Simulation summary

monoclinic ZrO2 (P21/c), Nb on Zr's site, charge -1, spin 1, about C1 symmetry, nucleus: Zr with 7 O at 2.07 to 2.26 Å, 3.43 Å from the atom with the most spin / DD-PBE0 on HSE06 geometries (remark: hardly checked against measurements for such a metal; the isotropic part lacks core polarization) / axial ⁹¹Zr hyperfine coupling b (A∥ = a + 2b) 0.21 MHz